Computed values

At the HSE06 level, the (001) surface of La5Ga2 (C2/c) (4.3 Å film) shows a WF of 2.8 eV.
At the rev-vdW-DF2 level, the (11-20) surface plane of AlBiS2 (No. 166) (8.7 Å thick) shows a WF of 4.9 eV.
According to AM05, the (10-10) surface plane of BaLa2Se3 (No. 164) (3.8 Å thick) has a WF of 2.0 eV.
At the MS-B86bl level, the (100) surface plane of SrRh2SiAs (No. 107) (6.2 Å thick) shows a WF of 3.7 eV.
At the HSE06 level, the (10-11) surface of La4ZnAl2 (R-3m) (4.5 Å film) shows a WF of 2.5 eV.
According to r²SCAN, the (100) surface plane of ThPt2 (No. 139) (6.2 Å thick) has a WF of 3.8 eV.
According to LDA, a (001)-cut slab of RaCrS2 (thickness: approx. 9 Å, indexing: ordered cell, substitution: Te for outermost S) has a WF of 4.5 eV.
At the GGA-PBEsol level, the (100) surface plane of Mn2Fe3Ni2 (No. 12) (4.9 Å thick) (remark: not the ground state) shows a WF of 4.6 eV.